Simulation summary

Cd$_{4}$ZnSe$_{2}$Te$_{3}$ (010) surface [Imm2], film thickness 6.6 Å by GGA-PBEsol → ionization potential 5.25 eV
La2YSc [Cm], neutral Y vacancy, 36-atom cell, from the pure elements by r²SCAN (remark: doubtful: it includes the strain energy of another functional's geometry) → formation energy 1.30 eV
ε-InSe, nickel incorporated on the indium sublattice (site 2 of 2), 1 of 16 replaced by r2SCAN+D3(BJ) → lattice constant a 4.024 Å, lattice constant c 16.46 Å, mean distance from the doped site to its 4 nearest neighbours 2.381 Å, change in volume per atom -2.385 %
Pd$_{3}$In [Pm-3m], chromium incorporated on the indium sublattice, 1 of 8 replaced by LDA (remark: doubtful: it includes the strain energy of another functional's geometry) → substitution energy 1.65 eV
Sr$_{2}$ZnO$_{2}$I$_{2}$, chlorine incorporated on the oxygen sublattice in a sheet, 1 of 8 replaced by r²SCAN (remark: doubtful) → work function 3.06 eV
Al$_{3}$BP$_{2}$As$_{2}$ [Pmm2], tellurium incorporated on the phosphorus sublattice (next to 4 Al), 1 of 18 replaced by LDA → calculated widest gap near the Fermi level 0.647 eV, calculated gap between filled and empty levels 0.000 eV
Ti5Se4 [I4/m], Ta substituting for Ti (12-fold site), 1 in 15 by r²SCAN → substitution energy 0.51 eV
MnRu$_{2}$As [Fm-3m], cobalt incorporated on the ruthenium sublattice, 1 of 16 replaced by r²SCAN → density of states within about 0.4 eV of the Fermi level 0.478 states/eV per atom, spin polarisation near the Fermi level 87.69 %, net spin moment of the cell 33.02 μB, largest spin moment on one atom 3.635 μB
PdNi5 [P-6m2] by HISS (remark: doubtful: the run may have ended in a false, metastable or unconverged electronic or spin state) → density of states within about 0.2 eV of the Fermi level 0.290 states/eV per atom, spin polarisation near the Fermi level -21.66 %, largest spin moment on one atom 1.177 μB
MnRuCoSn [F-43m] by HSE06 (remark: doubtful: it includes the strain energy of another functional's geometry) → formation energy -0.20 eV per atom
Sr$_{2}$LaSbO$_{6}$ [P2$_{1}$/c], neutral strontium-site vacancy, 40-atom supercell by r²SCAN → mean outward shift of the defect site's first shell of neighbours 0.245 Å, largest shift of a host atom 0.335 Å
TaRu$_{2}$Fe (110) surface [Fm-3m], film thickness 6.5 Å by r²SCAN → density of states within about 0.2 eV of the Fermi level 0.675 states/eV per atom, spin polarisation near the Fermi level -17.03 %, largest spin moment on one atom 3.383 μB
PbHfO$_{3}$ (010) surface [P2$_{1}$/m], film thickness 10.3 Å by r²SCAN → electron affinity 2.13 eV
HgCdSTe [R3m] by r2SCAN+D4 → calculated gap between filled and empty levels 0.000 eV
Cu$_{3}$IrIn$_{8}$ [Pm-3m] by GGA-PBEsol → formation energy -0.05 eV per atom
LiNd2O3H [Immm], (010) surface, 7.3 Å film by r²SCAN → electron affinity 2.76 eV